DFT results

According to PBEsol, Si at the coincidence interface of Ir(111) with β-Si3N4(0001) (one solute atom per 1.60 nm², matched at 25:3 surface cells, rotated by 30°, Si3N4 strained by 3.2% and 3.2%) (remark: not checked against measurements; an idealized interface, with no sites tried inside the Si3N4) has an impurity segregation energy from substitutional solution in bulk iridium, energetically most favourable site (negative if bound) of -0.96 eV.

According to ωB97X-D3(BJ), gaseous Sc(SH)3⁻ (doublet, anion of: tris(sulfanyl)scandium) has a min. Sc-S distance (centre to ligand) of 2.476 Å, a maximum centre-to-ligand Sc–S distance of 2.498 Å, a narrowest S–Sc–S angle of 116 degrees and a maximum S–Sc–S valence angle of 124 degrees.

At the rev-vdW-DF2//r2SCAN+rVV10 level, AlCl3 adsorbed on fluorinated monoclinic ZrO2(001), with 7.5 bridging F per nm² (coverage 0.93 per nm², intact) (remark: not checked against measurements; counts from the monomer, though the vapour can be largely dimers) shows an adsorption energy E$_{ads}$ (negative = exothermic) of -1.94 eV.

According to r2SCAN, a Ga atom (bonded to 4 O; 3.94 Å from the defect) at an O vacancy holding one H (charge +1; as H on metal; the missing O was bonded to 1 In and 3 Zn; nearest metals Zn at 1.8 Å, Zn at 2.0 Å, In at 2.2 Å, Zn at 2.6 Å and Ga at 3.3 Å) in amorphous InGaZnO4 (remark: not checked against measurements; a learned potential made the glass; without the cell's charged background, about 0.2 eV higher per unit of positive charge; with the core hole its sign may differ) has a ΔE$_B$(Ga 1s, initial state) with respect to the pristine-film Ga average of -0.51 eV and an initial-state ΔBE(Ga 1s) vs. the same atom without the defect of 0.04 eV.